DFT results

Task: estimate the DFT (r2SCAN) result for PbNbS3 in Pma2, #28.
Answer: ΔHf -0.96 eV atom⁻¹

Task: estimate the DFT (r2SCAN) result for As8P8Te4 in P-1, #2.
Answer: ΔHf 0.03 eV atom⁻¹

Q: What does r2SCAN+rVV10 give for Hf3Zr2FeSb3 in P-62m, #189?
A: The mass density is 10.38 g/cm3, the cohesive energy Ec is 5.63 eV atom⁻¹ and the DOS at the Fermi level is 0.479 per eV per atom.

In the lab, FeAl2O4 (hercynite, Fd-3m) shows a density of 4.3 g/cm³.
Q: What does r2SCAN+U give for FeAl2O4 in I4_1/amd, #141?
A: The mass density is 4.26 g/cm3 and the signed distance to the hull of all other phases (positive above) is -21 meV/atom.

Task: estimate the r2SCAN+D4 result for AgCuCl4 in P2/c, #13 (remark: the magnetic order is undecided).
Answer: net magnetization 0.01 μB per atom

Task: estimate the DFT (r2SCAN) result for NaInF4 in I4_1/amd, #141.
Answer: ΔHf -2.88 eV atom⁻¹

Q: What does DFT (r2SCAN) give for Ni3Al3Si4 in I4mm?
A: The mass density is 4.55 g/cm3, the cohesive energy Ec is 4.61 eV atom⁻¹ and the DOS at the Fermi level is 0.24 per eV per atom.

Q: What does hybrid DFT (HSE06) give for Li3AlSiO5 in P2_1, #4?
A: The calculated smallest direct gap is 6.90 eV.

Q: What does DFT (PBE) give for Ba3SiO4I2 in P-1, #2?
A: The calculated VBM–CBM gap is 4.02 eV.

Q: What does DFT (r2SCAN) give for YNi2B2C in I4/mmm, #139?
A: The ΔHf is -0.56 eV atom⁻¹.

Task: estimate the PBEsol+DMFT at 600 K result for Sr2CuO2Cl2 in I4/mmm, #139 (double counting: following, kelvin: 600).
Answer: magnetic-ion character at the poorer band edge in DMFT, set to 0 if gapless or if a wide band determines the gap 56 %

Q: What does DFT (r2SCAN) give for BeMnF4 in I4_1/a, #88?
A: The mass density is 3.97 g/cm3, the signed distance to the hull of all other phases (positive above) is 23 meV/atom and the cohesive energy Ec is 4.93 eV atom⁻¹.

Q: What does DFT (r2SCAN) give for Li4MnOCl4 in Cm, #8?
A: The cell volume per atom is 15.8 A^3/atom.

Measurements on Tl2O3 (Ia-3) find a formation enthalpy of -394.6 kJ/mol (298.15 K).
Task: estimate the DFT (r2SCAN) result for Tl2O3 in P2_1, #4.
Answer: ΔHf -0.72 eV atom⁻¹

Task: estimate the r2SCAN+rVV10 result for Pb2O(OH)I in C2/m, #12.
Answer: cell volume per atom 24.9 A^3/atom

Q: What does DFT (r2SCAN) give for CaO2 in C2/c, #15?
A: The calculated smallest direct gap is 3.71 eV.